Task: estimate the LDA result for the K2AgNiBr6 (10-10) surface (space group R-3) (6.3 Å slab).
Answer: electron affinity 6.06 eV

Task: estimate the MS2 result for the Cd2HgSe2Te (100) surface (space group Imm2) (11.0 Å slab).
Answer: electron affinity 4.39 eV

Q: What does GGA-PBEsol give for a film, in (111) orientation, of Cs2ThI6 (roughly 14 angstroms thick, using the ordered phase's crystallographic axes, outermost iodine atoms replaced by chlorine)?
A: The electron affinity is 2.24 eV.

Task: estimate the r²SCAN+D3(BJ)-ATM result for the KLiZnTe2 (100) surface (space group I-4m2) (13.0 Å slab).
Answer: electron affinity 2.66 eV

Task: estimate the vdW-DF-C09 result for a two-dimensional crystal of rhombohedral CrCl3 (2-layer-thick film).
Answer: electron affinity 4.74 eV

Task: estimate the HSE06+D3(BJ) result for a sheet of InGaSe3 (space group C2/m) (2 layers).
Answer: electron affinity 4.90 eV

Q: What does r²SCAN give for the BeHgZn2S4 (11-20) surface (space group R3m) (3.8 Å slab)?
A: The electron affinity is 3.65 eV.

Task: estimate the GGA-PBEsol result for the (010) surface of MgCu2SiSe3Te (space group Cm) (16.3 Å film).
Answer: electron affinity 4.12 eV

Task: estimate the r²SCAN result for the YH2Cl (11-20) surface (space group P6/mmm) (11.4 Å slab).
Answer: electron affinity 3.29 eV

Q: What does LDA give for the Hg3STe2 (010) surface (space group Cmc21) (11.5 Å slab)?
A: The electron affinity is 4.94 eV.

Q: What does N12 give for the Cd3Zn2S3Te2 (100) surface (space group I-4m2) (8.4 Å slab)?
A: The electron affinity is 3.81 eV.

Task: estimate the HSE result for the Rb2CaBr4 (110) surface (space group C2/m) (8.2 Å slab).
Answer: electron affinity 1.92 eV